Ir₂Al₉ (P2₁/c)
functional: DFT-PBE
DOS near E_F (about ±0.4 eV): 0.228 states/eV per atom

Cs₂Ca₂Br₅Cl (I4/mmm)
functional: PET-OMat-S+D3(BJ) (machine-learned potential)
Debye temperature from elastic wave velocities: 187.4 K

MgAgAs-type TiPtGe, Ir_Pt, 1 in 8
functional: DFT-PBE
remark: doubtful
net spin magnetization integrated over the cell: 0.353 Bohr magnetons
largest single-site spin moment (m_max): 0.034 Bohr magnetons

Al₃P₂As (Pmn2₁)
functional: DFT (LDA)
formation energy from the elements: -0.59 eV per atom